Computed values

With r²SCAN+rVV10, we obtain for Ba5Hg3O (P4/nmm) a modulus of elasticity in shear of 15 GPa and a tensile modulus of 38 GPa.